C1 Ga2 La2 Mn2 in #12 by AM05 => computed energy band gap 0.00 eV
In2AsPS6 in Imm2 by optPBE-vdW => V/N 26.2 Å³/atom